DFT results

hexagonal Na3P [P63/mmc], Si substituting for P, 1 in 6
functional: DFT-PBEsol
net spin moment of the cell: 1 μB
largest spin moment on one atom: 0.158 μB